A Ga atom (bonded to 4 O; 3.47 Å from the defect) at an O vacancy holding one H (charge -1; as H on metal; the missing O was bonded to 1 In and 2 Ga; nearest metals Ga at 1.7 Å, Ga at 2.1 Å, Ga at 2.5 Å, In at 3.2 Å and In at 3.4 Å) in amorphous In-Ga-Zn oxide (In:Ga:Zn = 1:2:1) was studied in LAK on r²SCAN geometries (remark: such values missed their lab check; a learned potential made the glass; metals trap two of the electrons, and in HSE06 such forms are almost never as stable as charge +1; includes a lasting rearrangement of the glass), where its ⁷¹Ga NMR quadrupolar coupling parameter C_Q equals 17.4 MHz. An In atom (bonded to 5 O; 3.79 Å from the defect) at an O vacancy holding one H (charge +1; as H on metal; the missing O was bonded to 1 In and 2 Ga; nearest metals Ga at 1.9 Å, Ga at 1.9 Å, In at 2.4 Å, In at 3.4 Å and Ga at 3.5 Å) in amorphous In-Ga oxide (In:Ga = 1:1) was studied in r²SCAN (remark: such values missed their lab check, which had only other elements; a learned potential made the glass), where its QCC C_Q for In-115 equals 103 MHz and its η_Q equals 0.54. Within HSE06-D3(BJ)//r²SCAN+rVV10, the reaction Ga(CH3)3(g) → Ga(CH3)2* + CH3* (dissociative adsorption) at the two atoms of one dimer (bare As and bare As) on c(4×4)β reconstruction of clean AlAs(001) (site: central dimer of a block, cell area: 1.28 nm²) (remark: not checked against measurements) is found to have a reactant adsorption energy (negative if bound) of -0.77 eV and a reaction energy relative to the separated reactants of -1.41 eV. An O atom (bonded to 2 In and 1 Ga; 2.77 Å from the defect) at interstitial H (charge +1; as a hydroxyl; nearest metals In at 2.6 Å, Zn at 2.7 Å, In at 2.7 Å, Ga at 2.7 Å and In at 3.0 Å) in amorphous multicomponent oxide with In, Ga and Zn cations in a mole ratio of 2:1:2 was studied in HSE06 on r²SCAN geometries (remark: such values missed their lab check; a learned potential made the glass), where its ¹⁷O QCC (C_Q) equals 5.18 MHz. Within r²SCAN on HSE06 geometries, aluminum-site titanium next to a hydrogen interstitial defect in AlN (aluminum nitride) (charge -1, spin 1/2, about Cs symmetry, nucleus: Al with 4 N at 1.83 to 1.91 Å, 3.17 Å from the atom with the most spin, mean of 2 alike) is found to have a Voronoi spin population of the atom of 0.007 electrons. A boron interstitial defect in Al₄Sb₃As in P-43m (alloy with ordered site occupancies) was studied in DD-RSH-CAM (remark: a lower state may be missing; a charge may not be stable; this method missed its lab check on levels), where its ZPL (h⁺ capture at q = 0) equals 1.01 eV, its relaxation energy E_rel (hole capture, initial charge 0) equals 0.44 eV, its mean phonon energy E_ph for capture of a hole by the 0 charge state equals 19 meV, its lower bound on the Huang–Rhys factor S for hole capture in charge state 0 equals 23.2, its ΔE_b (classical, nonradiative hole capture, q = 0) equals 0.18 eV and its luminescence peak if a centre of charge 0 captures a hole radiatively equals 0.57 eV. Hafnium-site magnesium next to hafnium-site scandium in polar orthorhombic hafnium oxide in Pca2₁ (charge 0, spin 1/2, about C1 symmetry, nucleus: Sc with 6 O at 2.02 to 2.26 Å, part of the defect, 4.17 Å from the atom with the most spin) was studied in HSE (remark: a lower, rearranged state exists; the electron may be partly the host's own), where its Voronoi spin population of the atom equals 0.000 electrons. Within r²SCAN+rVV10, an unsupported (101) nanosheet comprising 7 cationic layers of orthorhombic Pca21-ZrO₂ (polar axis along c, clean surfaces) (remark: not checked against measurements; includes the effect of the field from its faces' net charge; it may have no barrier to the lower form; only metastable) is found to have an excess stress per surface in the direction of the 5.06 Å cell edge (positive values tensile) of -1.87 N/m, an excess stress per surface transverse to the 5.06 Å cell edge (positive values tensile) of 3.73 N/m and a per-face excess shear stress magnitude along the 5.06 Å cell vector of 0.14 N/m. The O atom (of those within 4 Å) whose 1s level changes most at an O vacancy (charge +2) in In-Ga-O in the amorphous phase (In:Ga at. ratio 1:5) was studied in LAK with a full core hole on r²SCAN geometries (remark: such values missed their lab check; a learned potential made the glass; some sites aren't minima in HSE06; most sites include a lasting rearrangement of the glass), where its shift of the O K-edge absorption threshold with respect to the same atom in the absence of the defect, maximum across 38 sites equals 0.90 eV, its 1σ scatter of the energy shift of the O K-edge XAS onset over 38 sites equals 0.75 eV, its ΔE_onset(O K-edge), defect minus pristine at the same atom, mean of 4 sites bonded to 2 Ga equals -1.36 eV, its ΔE_onset(O K-edge), defect minus pristine at the same atom, mean of 20 sites bonded to 3 Ga equals 0.25 eV, its O K-edge onset shift relative to the same atom without the defect, averaged over the 4 sites bonded to 2 In and 2 Ga equals 0.21 eV and its O K-edge onset shift relative to the same atom without the defect, averaged over the 6 sites bonded to 1 In and 2 Ga equals -0.41 eV. the OH adlayer on the Al-terminated NiAl(100) surface (slab cell with a surface area of 1.0 nm²) was studied in r²SCAN+rVV10//rev-vdW-DF2 (remark: not checked against measurements; the surface itself rearranges; at best metastable in rev-vdW-DF2), where its average formation energy per adsorbate at a coverage of 18.1 nm⁻², relative to gas-phase H₂O and H₂ equals -1.33 eV. a single S adatom on the W(110) surface was studied in transition-state theory on PBEsol with r²SCAN+rVV10's prefactor (remark: the same calculation in r2SCAN+rVV10 missed its lab check on barriers), where its single-path hopping rate in the most favourable direction at 25 °C equals 2.7 s⁻¹, its single-path hopping rate in the most favourable direction at 100 °C equals 620 s⁻¹, its single-path hopping rate in the most favourable direction at 250 °C equals 310000 s⁻¹ and its single-path hopping rate in the most favourable direction at 400 °C equals 9.7e+06 s⁻¹. Within harmonic transition-state theory on r²SCAN+rVV10//rev-vdW-DF2, the reaction Ru(tmm)(CO)3* → Ru(CH2C(CH)CH2)(CO)3* + H* on Ru(10-15) precovered with 8.9 O per nm² (1.69 nm² cell, tmm: trimethylenemethane) (remark: the same calculation in rev-vdW-DF2 missed its lab check on clean surfaces' barriers; the layer rearranges into a higher form than its reference, and a lower one may exist; an adsorbed state may be short-lived; the layer has a lower arrangement that the search missed; the search may have missed a lower arrangement of the layer; the barrier may be too low, as DFT didn't follow the whole path; may be too fast, as any rise to the separated fragments isn't counted) is found to have a log10 k_fwd (s⁻¹) at 200 °C of 0.2, a log10 k_fwd (s⁻¹) at 300 °C of 2.5 and a log10 k_fwd (s⁻¹) at 400 °C of 4.1. Within binary-encounter-Bethe (BEB) theory on G0W0 levels//ωB97X-D3(BJ), gaseous Ru(dmbd) (name: (2,3-dimethylbutadiene)ruthenium) (remark: not checked against measurements) is found to have an electron-impact TICS at 8 eV of 0.806 Å², an electron-impact TICS at 10 eV of 2.44 Å², an electron-impact TICS at 12 eV of 4.34 Å², an electron-impact TICS at 15 eV of 7.60 Å², an electron-impact TICS at 20 eV of 13.2 Å² and an electron-impact TICS at 30 eV of 20.6 Å². Within HSE, an oxygen monovacancy next to an oxygen monovacancy in α-quartz silica in P3₂21 (total magnetization (μB): 1 for q = +3, 0 for q = +2, metastable minimum for q = +2) (remark: one charge is never the lowest (negative U); an unsure charge correction) is found to have an E(2+/3+) - E_VBM of 1.92 eV and an E_CBM - E(2+/3+) of 5.91 eV. Within RPBE//rev-vdW-DF2, atomic Si adsorbed on Mo(110) precovered with 11.4 Si per nm² (1.75 nm² cell) (remark: the same calculation in rev-vdW-DF2 missed its lab check on clean surfaces) is found to have a formation energy referenced to gas-phase SiH₄ and H₂ of -0.63 eV. Silicon-site phosphorus next to a nitrogen interstitial defect in 4H-silicon carbide (lowest formation energy configuration for each q) was studied in HSE (remark: not checked against measurements), where its E_f(strained) − E_f(unstrained) for q = +1 at E_F = E_VBM, hydrostatic ΔV/V_0 = -1.5% equals 190 meV, its E_f(strained) − E_f(unstrained) for q = +1 at E_F = E_VBM, hydrostatic ΔV/V_0 = +1.5% equals -182 meV, its E_form(ε_biax = -2%) − E_form(ε_biax = 0), (001) plane, q = +1, E_F = E_V equals 595 meV, its E_form(ε_biax = +2%) − E_form(ε_biax = 0), (001) plane, q = +1, E_F = E_V equals -427 meV, its formation enthalpy change of the defect in charge state +1 with uniaxial loading along [100] to -1% strain, preferred orientation, Fermi energy at the valence-band edge equals 55 meV and its formation enthalpy change of the defect in charge state +1 with uniaxial loading along [100] to +1% strain, preferred orientation, Fermi energy at the valence-band edge equals -138 meV.